Calculated properties

Task: estimate the r²SCAN result for a neutral Ta vacancy in Ta2NbIr (Fm-3m) (32-atom cell, μ_i = μ_i(pure element)).
Answer: E_f 3.5 eV

Task: estimate the MACE-MPA-0 (machine-learned potential) result for CaGa2As2 (R-3m).
Answer: average volume per atom 23 A^3/atom

Task: estimate the PBE+D3(BJ) result for a freestanding sheet of 4H-stannic selenide (2 monolayers).
Answer: mean nearest-neighbor separation 2.726 Å, vertical distance between the top and bottom atoms 9.214 Å and average layer spacing d_avg 6.021 Å

Q: What does r²SCAN give for an In3AsSb2(10-10) slab (P-3m1) (film 3.5 angstroms in thickness) (remark: doubtful)?
A: The near-Fermi-level density of states (DOS, window half-width ≈ 0.2 eV) is 0.380 states/eV per atom.

Q: What does r²SCAN give for Ga3As2Sb (I-4m2) (remark: doubtful: it includes the strain energy of another functional's geometry)?
A: The formation energy per atom is -0.3 eV per atom.

Task: estimate the r²SCAN result for Au3Cu3Sn2 (Amm2).
Answer: near-Fermi-level density of states (DOS, window half-width ≈ 0.4 eV) 0.266 states/eV per atom

Task: estimate the r²SCAN result for a (0001)-oriented slab of Ba3GaN3 (ca. 8 Å thick, in the ordered crystal's own setting, outermost Ga sites occupied by Sc).
Answer: ionization energy 2.4 eV

Task: estimate the r2SCAN+D3(BJ) result for a freestanding sheet of MoSeTe (R3m) (3 monolayers).
Answer: mean nearest-neighbor separation 2.597 Å, vertical distance between the top and bottom atoms 16.98 Å and average layer spacing d_avg 6.763 Å